DFT results

4H-SiC (P63mc) with N on 2.08% of the C sites (1.0×10²¹ cm⁻³), periodic array of neutral dopants, site beside 4 Si (quasi-cubic), at the undoped r2SCAN lattice, site symmetry 3m, no spin-orbit coupling / r²SCAN (remark: not checked against measurements; another form is close in energy, and other methods may prefer it) / doping-induced energy shift of the bottom level of the split CB edge manifold: -0.288 eV / spectral weight of the lowest level of the split conduction band edge: 29 % / doping-induced shift of the second-lowest level of the split conduction band edge: -0.009 eV / spectral weight of the second-lowest level of the split conduction band edge: 66 %
amorphous 2:1:2 indium-gallium-zinc oxide, O atom (neighbours Ga at 1.87 Å (which has 4 O), Ga at 1.98 Å (5 O), Zn at 2.05 Å (5 O)), quenched structure 2, no defects, broadening of 1 eV, energy axis shifted so the ZnO peak matches experiment / LAK with a full core hole on r2SCAN geometries (remark: such values missed their lab check; a learned potential made the glass) / O K-edge XANES onset energy at σ = 0.25 Mb: 532.26 eV / O K-edge absorption centroid position in the 528–548 eV window: 538.43 eV / oxygen K-edge absorption peak energy (1st of 2 peaks): 534.4 eV / position of the 2nd of 2 oxygen K-edge absorption peaks: 542.5 eV
reaction H3PO4 + GeH2(GeH3)2 → P(O)(OH)2(OGeH(GeH3)2) + H2 in aqueous solution, 1 M undissociated species in pure water, implicit solvent only / LC-ωPBE-D3(BJ)/SMD//B3LYP-D4 (remark: checked against only a few measurements) / reaction Gibbs energy Δ_rG at 25 °C: -7.2 kJ/mol
amorphous 4:2:3 indium-gallium-zinc oxide, O atom (bonded to 2 In and 2 Zn; 3.33 Å from the defect) at an O vacancy (charge 0; the missing O was bonded to 2 In and 2 Zn; nearest metals In at 1.7 Å, In at 2.2 Å, Zn at 2.2 Å, Zn at 2.6 Å and In at 3.4 Å) / r²SCAN (remark: not checked against measurements; a learned potential made the glass; with the core hole its sign may differ) / initial-state contribution to the O 1s binding energy shift from the average over O atoms in the defect-free film: -0.09 eV / O 1s binding energy shift in the initial-state approximation, relative to the same atom without the defect: -0.03 eV